Simulation summary

1. amorphous 2:1:1 indium-gallium-zinc oxide, O atom (bonded to 3 In and 1 Zn; 2.71 Å from the defect) at interstitial H (charge -1; as H on metal; nearest metals Zn at 1.7 Å, Zn at 1.8 Å, In at 2.1 Å, In at 3.1 Å and In at 3.3 Å): DFT-r2SCAN (remark: such values missed their lab check; a learned potential made the glass; usually not the lowest form at this charge) ¹⁷O C_Q -3.04 MHz, electric field gradient asymmetry parameter 0.47
2. wurtzite GaN co-doped with Ca (8.33% of cation sites) and Ta (4.17% of cation sites), σ = 0, Ga42Ca4Ta2N48 SQS (one configuration), homogeneous P reversal, wurtzite → h-BN-like → inverted wurtzite: DFT (LDA) (remark: not checked against measurements) polarisation switching barrier 362.8 meV per formula unit, ΔE(reversed − initial), same dopant site occupancy 3.8 meV per formula unit, half of the polarisation reversal 2P_s along the c-axis 129.1 μC cm⁻²
3. 5-layer stack of WS2 in AbA BcB CaC AcA BaB stacking, site letters run upward through the stack, cations lowercase and anions uppercase: optB86b-vdW (remark: not checked against measurements) van der Waals gap between the facing atomic planes of layers 1 and 2 from the bottom 3.066 Å, van der Waals gap between the facing atomic planes of layers 2 and 3 from the bottom 3.065 Å, van der Waals gap between the facing atomic planes of layers 3 and 4 from the bottom 3.073 Å, van der Waals gap between the facing atomic planes of layers 4 and 5 from the bottom 3.066 Å
4. gaseous butanol (BuOH), O atom (bonded to H and C), molecule in vacuo: r2SCAN on r2SCAN+rVV10 geometries Bader atomic charge q(O) in the electronic ground state -1.16 e, O Bader charge (core-hole state, incl. hole charge) -0.77 e
5. Ge(100)-(2×1):H,OH with one of each on every dimer and all OH along the same edge of the row, surface O atom (bonded to Ge, and to Si of the adsorbate; level with the adsorbate-free surface's top heavy atom) beside the adsorbed product of the step O-H* + SiMe3(NMe2) → O-SiMe3* + HNMe2, adsorbate coverage of 0.78 per nm²: r2SCAN ΔSCF on r2SCAN+rVV10 geometries (remark: its lab check passed, but had no case like this; the product may have lower forms) O 1s core-level binding energy (CLBE, from the surface's pre-adsorption vacuum level, aligned to one measured peak) 535.29 eV
6. Ta(CH3)3Cl2* → Ta(CH3)2Cl2* + CH3* on Si-terminated TaSi2(10-12): optB88-vdW//rev-vdW-DF2 (remark: the same calculation in rev-vdW-DF2 missed its lab check) reaction barrier measured from the adsorbed reactant 0.29 eV, transition-state energy relative to the gas-phase reactant -0.80 eV
7. pristine (100) surface of TiN, inhibitor layer of imidazole (bound by imidazole → C3H3N2* + ½ H2), 1.78 nm² supercell: RPBE//r2SCAN+rVV10 (remark: r2SCAN+rVV10 missed its lab check on layers' densities and losses) saturation density of molecules, until sites are exhausted or further molecules bind over 0.6 eV more weakly than the first 3.9 molecules per nm²
8. LaAuIn (space group P-62m), r2SCAN-relaxed structure: LAK Fermi velocity averaged over the Fermi surface 4.42 ×10⁵ m/s
9. isolated slab with 6 metal-atom layers built from bulk ferroelectric Pca21 Hf0.5Zr0.5O2 in the (001) orientation, polar c axis, alternating Hf and Zr planes, 2 NH3 adsorbed on each surface per 26 Å² cell, surfaces labeled by the as-cut polarization: r2SCAN+rVV10 (remark: not checked against measurements; the film left that phase as it relaxed, and what it became depends on the search) ⟨d(M–NH3)⟩ for NH3 bound to 1 cation on the P+ face 2.35 Å, mean Bader charge on NH3 bonded to 1 cation at the positive polar face 0.04 e, ⟨M–O⟩ bond length of 2-coordinated O at the positive polar (P⁺) termination 2.04 Å, average net atomic charge (Bader) of oxygen with 2 cation neighbors at the polarization's positive face -1.29 e, ⟨M–O⟩ bond length of 4-coordinated O at the positive polar (P⁺) termination 2.20 Å, average net atomic charge (Bader) of oxygen with 4 cation neighbors at the polarization's positive face -1.36 e
10. Al on Mo's site in a stack of monoclinic HfO2(010) between Mo(110) electrodes, outermost electrode layer at interface 1, site coordinated by 10 Mo + 1 O, 9.4×10¹³ cm⁻²: DFT-HSE06 (remark: one site in one model; only its sign was checked against measurements) electron Schottky barrier shift (positive if the effective work function rises) 0.02 eV
11. Pt (space group Fm-3m), free-standing 1.26 nm diameter [110] nanowire, 23 atoms per repeat: RPBE on rescaled PBEsol geometries (remark: this method missed its lab check on elements' work functions) Φ 5.34 eV
12. 4H-SiC (space group P63mc), native C interstitial, 4H polytype, charge -1, spin 1/2, about Cs symmetry, nucleus: Si with 4 C at 1.78 to 1.90 Å, 1.78 Å from the atom with the most spin, the lower in isotropic coupling's size of 2 such: r2SCAN on HSE06 geometries spin-up minus spin-down electron count in the atom's Voronoi cell 0.007 electrons